Simulation summary

HSE06 on r2SCAN geometries predicts that a Ga atom (bonded to 4 O; 3.76 Å from the defect) at an O vacancy (charge 0; the missing O was bonded to 3 Ga; nearest metals Ga at 1.6 Å, Ga at 1.6 Å, Ga at 1.9 Å, Ga at 3.4 Å and Ga at 3.5 Å) in Ga₂O₃ with an amorphous structure (remark: such values missed their lab check; a learned potential made the glass) has a ⁷¹Ga C_Q of 9.6 MHz.

transition-state theory on HSE06-D3(BJ)//r2SCAN+rVV10 predicts that the reaction EtSH → SEt* + H* (by S-H scission, opening one of the surface's Si-N bonds; EtSH = ethanethiol) on amorphous Si₃N₄, surface groups: 4.3 NH₂/nm² + 4.3 NH/nm² (surface cell area 1.16 nm², p = 10 Pa) (remark: r2SCAN+rVV10 missed its lab check on sticking probabilities; its edge-sharing tetrahedra may be unusually reactive; one patch of a glass that a learned potential made; the product can fall back, so it assumes a further step that takes 1 s; the slab has a lower form; with estimated vibrations) has a log10 of the net rate per site in s⁻¹ at 150 °C, for this reaction in the absence of competing ones of -7.6, a log10 of the net rate per site in s⁻¹ at 250 °C, for this reaction in the absence of competing ones of -8.8, a log10 of the net rate per site in s⁻¹ at 350 °C, for this reaction in the absence of competing ones of -9.6 and a log10 of the net rate per site in s⁻¹ at 450 °C, for this reaction in the absence of competing ones of -10.2.

r2SCAN+rVV10 on rev-vdW-DF2 geometries gives an ordered monolayer of the phosphonic acid C8H19O3P (R-PO(OH)2 → RPO3H* + H*, R = octyl, H* on a surface anion) on bare monoclinic WO3(001) (remark: this kind of calculation missed its lab check; at one density or more, protons moved, so the layer isn't quite the equation's product) a grafting density σ with the lower energy per molecule (tested at 1.84 and 3.69) of 1.84 molecules/nm².

BEEF-vdW on rev-vdW-DF2 geometries predicts that an ordered monolayer of the thiol C2H6S (R-SH → RS* + ½ H2, R = ethyl) on clean Ni(111) (4.81 molecules/nm², 1 per cell) (remark: this kind of calculation missed its lab check; such changes were mostly too negative) has a change in work function after coating (Δφ) of -1.87 eV.

DFT (PBEsol) gives wurtzite GaN doped with 8.33% In on the cation sites ((0001) layer biaxially strained by -2%, one Ga₄₄In₄N₄₈ quasirandom cell, no configurational averaging) (remark: not checked against measurements) an ε⊥^S (static, E ⊥ c) of 9.90 and an ε33^S (static) of 11.28.

r2SCAN+rVV10 predicts that Zn/Si co-substituted wurtzite AlN with cation-site fractions of 12.5% Zn and 12.5% Si (stress-free, one Al₃₆Zn₆Si₆N₄₈ SQS, homogeneous ferroelectric reversal along the path through the layered-hexagonal nonpolar reference) has a mean anion travel with respect to the cation sublattice of 1.198 Å and a path-averaged dynamical charge of the anion of -2.97 e.

DFT (PBEsol) predicts that Ti solute at the (202̄1)[12̄10] STGB in hcp Ru (areal solute density 1.39 atoms/nm²) (remark: the same calculation in r2SCAN missed its lab check) has a minimum segregation energy over all sites, relative to the most stable bulk Ru site (negative if bound) of -0.50 eV.

DFT-LDA predicts that a SrO/BaO superlattice (rock salt, (111) orientation) (P3̄m1 structure, 2/1 cation layers per period, no external stress, a ≤ b ≤ c in pseudocubic notation) (remark: the same calculation in r2SCAN+rVV10 missed its lab check) has a frequency of the a-polarised soft phonon of 176 cm-1, a b-axis soft-mode frequency of 176 cm-1, a frequency of the soft mode polarized along c of 176 cm-1, a soft-mode fraction of the ionic dielectric constant along a of 0.58, a Δε_soft/ε_ion along b of 0.58 and a Δε_soft/ε_ion along c of 0.58.

r2SCAN-D4//ωB97X-D3(BJ) predicts that the gas-phase ion-pair formation e⁻ + Si(vinyl)Cl3 → Si(vinyl)Cl2⁺ + Cl⁻ + e⁻ (remark: not checked against measurements) has a 0 K thermochemical threshold energy of 8.23 eV.

HSE06 on r2SCAN+rVV10 geometries predicts that polar orthorhombic HfO₂ containing Si on 6.25% of cation sites and uncompensated V_O on 3.12% of O sites (stress-free, one SQS (Hf₃₀Si₂O₆₂), homogeneous switching, polar layers become spacers and spacers become polar) has a calculated energy band gap (at the transition state) of 2.56 eV.

LDA on r2SCAN geometries gives slip by [0001] on (10-10) in InN (space group P63mc) (between atomic planes 2.05 Å apart) (remark: not checked against measurements; a relaxation didn't converge; the crystal came apart on this path, so it's no barrier to slip) an unstable stacking-fault energy, relaxed only along the normal of 3346 mJ/m².

LDA on r2SCAN+rVV10 geometries gives polar orthorhombic Pca2₁ HfO₂ with an O vacancy at the 180° domain wall on (100) (with the tetragonal pattern reversed and the polar layers in register, charge +2, defect at (0.25, 0.25, 0.25) of the non-polar parent's cell, 4-fold O site, one defect per 51 Å² of wall) (remark: not checked against measurements; the wall slides freely from some places; uncorrected for its images' field, which can attract the wall) a defect-to-DW binding energy (positive means attraction) of 0.299 eV.